Simulation summary

- hydroxylated monoclinic HfO2(-111), with 2.3 terminal OH and 2.3 bridging OH per nm², intact adsorbed ZnMe2, coverage 0.76 per nm²: r2SCAN on r2SCAN+rVV10 geometries adsorbate-induced VL shift vs. the surface before adsorption -0.13 eV
- a-SiO2 with 2.1 OSiMe3/nm² and 2.1 OH/nm², reacted 2,2,6,6-tetramethyl-3,5-heptanedione (enol) (turned into C12H23O2 (with CH3 from the slab, on Si)), coverage 0.69 × 10¹⁴ cm⁻²: r2SCAN on r2SCAN+rVV10 geometries (remark: one small patch, and a learned potential made the glass; the surface is metastable, as it has a lower form; other products may be lower) adsorbate-induced VL shift vs. the surface before adsorption 0.23 eV
- hydroxylated anatase TiO2(001) slab with 4.7 terminally bound OH per nm² of surface, intact adsorbed butanal, coverage 0.78 × 10¹⁴ cm⁻²: r2SCAN on r2SCAN+rVV10 geometries (remark: the real surface's full reconstruction is left out; at best metastable, as a reacted form is lower; a bond of the surface opens) adsorbate-induced VL shift vs. the surface before adsorption -0.70 eV
- hydroxylated monoclinic ZrO2(-111), with 4.5 bridging OH per nm², intact adsorbed MoOCl4, coverage 0.75 per nm²: r2SCAN on r2SCAN+rVV10 geometries (remark: a bond of the surface opens) adsorbate-induced VL shift vs. the surface before adsorption 1.15 eV